[DFT-PBEsol] Li₂MgO₄Ru (P2/m, no. 10), neutral Li antisite on the Ru site (Li(Ru)), 32-atom simulation cell (remark: doubtful: the cell isn't fully relaxed): density of states within about 0.4 eV of the Fermi level = 0.213 states/eV per atom, spin polarisation near the Fermi level = 26.01 %, net spin moment of the cell = 8.732 μB, largest spin moment on one atom = 1.542 μB
[r2SCAN+SOC] ordered SrMg₂Sn₀.₅Ge₁.₅ (C222, no. 21), Ca on the Sr site (Ca(Sr)), 1 out of 6 (remark: doubtful): density of states within about 0.4 eV of the Fermi level = 0.175 states/eV per atom
[HISS] In₃Pt₂ (P-3m1, no. 164): density of states within about 0.4 eV of the Fermi level = 0.183 states/eV per atom
[DFT (LDA)] GaMg₃ (R-3m, no. 166), neutral Mg-site vacancy (V(Mg)) (site 1 of 2), 32-atom simulation cell: density of states within about 0.4 eV of the Fermi level = 0.358 states/eV per atom
[r2SCAN+SOC] Au₄InMgSc₂ (R-3m, no. 166), neutral In antisite on the Au site (In(Au)) (next to 6 Au, 1 In, 3 Mg and 4 Sc), 32-atom simulation cell: density of states within about 0.4 eV of the Fermi level = 0.427 states/eV per atom
[DFT-HSE06] CoGaPdTi (I-4m2, no. 119), Zn on the Ga site (Zn(Ga)), 1 out of 8: density of states within about 0.4 eV of the Fermi level = 0.225 states/eV per atom
[DFT-r2SCAN] AgAl₂Cu₂ (P4/mbm, no. 127), neutral Al antisite on the Ag site (Al(Ag)), 40-atom simulation cell: density of states within about 0.4 eV of the Fermi level = 0.272 states/eV per atom
[r2SCAN-L] ScTi7In2C4P2 (Aem2), far pair: density of states within about 0.4 eV of the Fermi level = 0.505 states/eV per atom
[DFT-PBEsol] NiRuY₂ (P4/mmm, no. 123), Ta on the Y site (Ta(Y)), 1 out of 16: density of states within about 0.4 eV of the Fermi level = 0.506 states/eV per atom
[TASK] AlMnNiRu (F-43m, no. 216), neutral Al antisite on the Ru site (Al(Ru)), 32-atom simulation cell: density of states within about 0.4 eV of the Fermi level = 0.413 states/eV per atom, spin polarisation near the Fermi level = 44.44 %, net spin moment of the cell = 34.01 μB, largest spin moment on one atom = 3.820 μB
[HSE12] Ag₂Cu₃ (P4₂/m, no. 84): density of states within about 0.4 eV of the Fermi level = 0.216 states/eV per atom
[DFT-HSE06] Bi₂TiZr₆ (P-62m, no. 189), Hf on the Zr site (Hf(Zr)) (14-fold site), x_Hf = 8.33%: density of states within about 0.4 eV of the Fermi level = 0.534 states/eV per atom
[HISS] Co₁₂Mo₂TaTi (P-6m2, no. 187), neutral Ta antisite on the Mo site (Ta(Mo)), 48-atom simulation cell: density of states within about 0.4 eV of the Fermi level = 0.296 states/eV per atom
[DFT-r2SCAN] rutile vanadium(IV) oxide, Ga on the vanadium site (Ga(V)), 1 out of 8: density of states within about 0.4 eV of the Fermi level = 0.371 states/eV per atom, spin polarisation near the Fermi level = 99.19 %, net spin moment of the cell = 6 μB, largest spin moment on one atom = 1.138 μB
[DFT-PBEsol] ZrGe (zirconium monogermanide) (Cmcm, no. 63), neutral C at an interstitial site (Cᵢ), 24-atom simulation cell: density of states within about 0.4 eV of the Fermi level = 0.390 states/eV per atom
[DFT-PBEsol] ordered HfTa₀.₅Nb₀.₅C₂ (R-3m, no. 166), neutral C interstitial (Cᵢ), 32-atom simulation cell: density of states within about 0.4 eV of the Fermi level = 0.268 states/eV per atom
[DFT-PBEsol] AlNi₂V (P4/mmm, no. 123), neutral vanadium-site vacancy (v(V)), 32-atom simulation cell: density of states within about 0.4 eV of the Fermi level = 0.855 states/eV per atom
[DFT-HSE06] hexagonal tricobalt nitride, P on the N site (P(N)), 1 out of 6 (remark: doubtful: the cell isn't fully relaxed): density of states within about 0.4 eV of the Fermi level = 0.198 states/eV per atom, spin polarisation near the Fermi level = -34.45 %, net spin moment of the cell = 36.01 μB, largest spin moment on one atom = 2.178 μB
[DFT-r2SCAN] HfS₂SnTe₂ (P-3m1, no. 164), neutral Sn antisite on the Hf site (Sn(Hf)), 24-atom simulation cell: density of states within about 0.4 eV of the Fermi level = 0.216 states/eV per atom
[DFT-HSE06] RuSb₃Zr₅ (P6₃/mcm, no. 193): density of states within about 0.4 eV of the Fermi level = 0.631 states/eV per atom
[DFT-PBEsol] NiPd₃Si₄ (Pm, no. 6): density of states within about 0.4 eV of the Fermi level = 0.291 states/eV per atom
[DFT (LDA)] AgCo₂NbNi₂ (Imm2, no. 44): density of states within about 0.4 eV of the Fermi level = 1.045 states/eV per atom, spin polarisation near the Fermi level = -11.93 %, largest spin moment on one atom = 0.257 μB
[optB88-vdW] Hf₂Se₄SnTe₂ (P3m1, no. 156), La on the Hf site (La(Hf)) (next to 6 Se), 1 out of 8: density of states within about 0.4 eV of the Fermi level = 0.259 states/eV per atom
[DFT-r2SCAN] Bi₂Ge₂MgPt₇ (Fmmm, no. 69), Sb on the Ge site (Sb(Ge)), 1 out of 4: density of states within about 0.4 eV of the Fermi level = 0.486 states/eV per atom